r2SCAN+rVV10 gives Nb₂Pd₃Se₈ (Pbam, #55) a crystallographic density D_x of 6.50 g/cm^3, an E_hull (compound itself excluded from the hull) of -37 meV atom⁻¹ and a cohesive energy of the solid of 4.45 eV/atom.
Experimentally, Rh5Si3 (Pbam) has a density of 9.47 g/cm³ (Rh5Ge3 type). r²SCAN predicts that Rh5Si3 (Pbam) has a crystallographic density D_x of 9.41 g/cm^3, an E_hull (compound itself excluded from the hull) of 42 meV atom⁻¹, a cohesive energy of the solid of 5.93 eV/atom and a DOS at E_F of 0.51 per eV per atom.
r²SCAN gives the (112) surface of Ce2PdGa7 (P4mm) (remark: on the PdGa side of (112), with the saddle 0.63 eV below the gas) a ΔE‡_diss from H₂S(g) (r²SCAN) of 0.00 eV.
r²SCAN predicts that a Ti₂PtAl₃(151) slab (Cmmm, #65) has a surface formation energy of 1.92 J/m^2.
r2SCAN+rVV10 gives Ba₂PBr (R3̄m, #166) a V/N of 36.9 Å³ per atom.
r2SCAN+rVV10 gives a VGa₁₅Bi₈P₈(111̄) slab (C2, #5) a surface formation energy of 0.83 J/m^2.
r²SCAN predicts that the (100) surface of LiPd2Ag3 (Cmmm) has a work function Φ of 4.32 eV.
the study of adsorption in HSE06+D4 (starting from r2SCAN+rVV10's structures) gives a SiTeS(100) slab (P2₁/c, #14) (slab: large) a ΔE_ads(CO) at the HSE06-D4 level of -0.15 eV.
r²SCAN gives the (-111) surface of YIn24Al7N32 (P1) a surface formation energy of 1.50 J/m^2.
r2SCAN+U+rVV10 gives Ca₂NiO₃Cl (P4/nmm, #129) (remark: the magnetic order is undecided) a magnetization M of 0.14 μB/atom.
r²SCAN predicts that an interstitial hydrogen atom in TiCu₂ (Cmcm, #63) has an interstitial hydrogen binding energy of -0.20 eV, a ΔV on adding one H atom of 3.2 Å3 and a ΔM_tot of the cell on adding one H atom of 0.35 μ_B.
r²SCAN gives La3ZrPd12 (P4/mmm) a magnetization M of 0.00 μB/atom.
r²SCAN predicts that Li₂Co₃B₂ (Pbam, #55) has a bulk modulus of 155 GPa.
r²SCAN predicts that Sc₃Ga (P6₃/mmc, #194) has a lowest formation energy of an A_B + B_A antisite defect pair of 1.82 eV.
r²SCAN predicts that SrMg5Al2 (Immm) has a V/N of 25.1 Å³ per atom.
r²SCAN gives Ba₃P₆O₆N₈ (P3̄, #147) an E_form of -1.80 eV/atom.